3C-carborundum (F-43m, #216), Li interstitial defect, charge +1, no free-carrier scattering, 1e20 defects/cm³, 300 K, relaxation-time approximation by PBEsol (partly with r2SCAN force constants) + T-matrix and Boltzmann transport (remark: the same calculation in r2SCAN missed its lab check on dopants that give free carriers; the defect's scattering is probably a little low; may not be converged in the phonon mesh) -> phonon frequency (below which 50% of the heat is carried) 4.5 THz, phonon mean free path (below which 50% of the heat is carried) 760 nm
cubic diamond (carbon), Zn on a lattice site, charge -2, no free-carrier scattering, 1e20 defects/cm³, 300 K, relaxation-time approximation by HSE06 (partly with r2SCAN force constants) + T-matrix and Boltzmann transport (remark: the same calculation in r2SCAN missed its lab check on dopants that give free carriers; from a small supercell, whose images affect the defect strongly) -> phonon frequency (below which 50% of the heat is carried) 5.5 THz, phonon mean free path (below which 50% of the heat is carried) 880 nm
wurtzite gallium(III) nitride (P63mc, #186), Be at the Ga position, charge -1, no free-carrier scattering, 1e20 defects/cm³, 300 K, relaxation-time approximation by HSE06 (partly with r2SCAN force constants) + T-matrix and Boltzmann transport (remark: the same calculation in r2SCAN missed its lab check on dopants that give free carriers; the defect's scattering is probably a little low) -> phonon frequency (below which 50% of the heat is carried) 2.4 THz, phonon mean free path (below which 50% of the heat is carried) 720 nm
cubic boron monoarsenide, C at the As position, charge -1, no free-carrier scattering, 1e20 defects/cm³, 300 K, relaxation-time approximation by HSE06 (partly with r2SCAN force constants) + T-matrix and Boltzmann transport (remark: the same calculation in r2SCAN missed its lab check on dopants that give free carriers; from a small supercell, whose images affect the defect strongly) -> phonon frequency (below which 50% of the heat is carried) 3.6 THz, phonon mean free path (below which 50% of the heat is carried) 390 nm
bixbyite indium sesquioxide (Ia-3, #206), Li interstitial defect, charge +1, no free-carrier scattering, 1e20 defects/cm³, 300 K, relaxation-time approximation by PBEsol (partly with r2SCAN force constants) + T-matrix and Boltzmann transport (remark: the same calculation in r2SCAN missed its lab check on dopants that give free carriers; the defect's scattering is probably a little low) -> phonon frequency (below which 50% of the heat is carried) 1.5 THz, phonon mean free path (below which 50% of the heat is carried) 130 nm
B3 aluminium phosphide, Co at the Al position, charge -1, 3 unpaired electrons, no free-carrier scattering, 1e20 defects/cm³, 300 K, relaxation-time approximation by PBEsol (partly with r2SCAN force constants) + T-matrix and Boltzmann transport (remark: the same calculation in r2SCAN missed its lab check on dopants that give free carriers; the defect's scattering is probably a little low; leaves out scattering by the defect's spin or reorientation) -> phonon frequency (below which 50% of the heat is carried) 2.3 THz, phonon mean free path (below which 50% of the heat is carried) 290 nm
ZB indium(III) phosphide, Ga at the In position, neutral, 1e20 defects/cm³, 300 K, relaxation-time approximation by r2SCAN + T-matrix and Boltzmann transport (remark: this method missed its lab check) -> phonon frequency (below which 50% of the heat is carried) 1.3 THz, phonon mean free path (below which 50% of the heat is carried) 560 nm
wurtzite aluminium nitride, C at the Al position, charge +1, no free-carrier scattering, 1e20 defects/cm³, 300 K, relaxation-time approximation by HSE06 (partly with r2SCAN force constants) + T-matrix and Boltzmann transport (remark: the same calculation in r2SCAN missed its lab check on dopants that give free carriers; the defect's scattering is probably a little low) -> phonon frequency (below which 50% of the heat is carried) 4.1 THz, phonon mean free path (below which 50% of the heat is carried) 520 nm